Y-substituted wurtzite AlN (50% cation-site substitution) (stress-free, Al24Y24N48 SQS supercell, one configuration, monodomain) was studied in DFT-r2SCAN (remark: not checked against measurements), where its e33 piezoelectric coefficient equals 2.56 C m⁻², its e31 piezoelectric coefficient equals -0.76 C m⁻², its e15 piezoelectric coefficient equals -0.27 C m⁻² and its e31,f equals -2.43 C m⁻².
Within DFT-r2SCAN, an O atom (bonded to 3 In; 2.20 Å from the defect) at an O vacancy holding one H (charge +1; as H on metal; the missing O was bonded to 4 In; nearest metals In at 2.0 Å, In at 2.1 Å, In at 2.2 Å, In at 2.8 Å and In at 3.7 Å) in amorphous In-Ga-Zn-O (In:Ga:Zn = 4:1:1) (remark: such values missed their lab check; a learned potential made the glass) is found to have a ¹⁷O QCC (C_Q) of 5.34 MHz and an asymmetry parameter η of the electric field gradient tensor of 0.46.
An In atom (bonded to 5 O and 1 H; to 6 O without the defect; 1.83 Å from the defect) at interstitial H (charge -1; as H on metal; nearest metals Zn at 1.6 Å, In at 1.8 Å, In at 3.2 Å, In at 3.4 Å and Ga at 3.5 Å) in amorphous In-Ga-Zn-O (In:Ga:Zn = 2:1:1) was studied in DFT-r2SCAN (remark: not checked against measurements; a learned potential made the glass; usually not the lowest form at this charge; includes a lasting rearrangement of the glass; without the cell's charged background, about 0.2 eV higher per unit of positive charge; with the core hole its sign may differ), where its initial-state In 1s binding energy relative to the average for indium in the defect-free film equals 0.10 eV and its initial-state ΔBE(In 1s) vs. the same atom without the defect equals 0.16 eV.
Within rev-vdW-DF2, the elementary step CHCOH* + * → COH* + CH* on Ni(111) is found to have a C···C distance in the TS, breaking bond of 1.87 Å, an imaginary frequency of the transition state (magnitude, rigid slab) of 505 cm⁻¹, a Bader charge on the adsorbate in the transition state (net) of -0.56 e and a change in forward activation energy on including zero-point energy of -0.06 eV.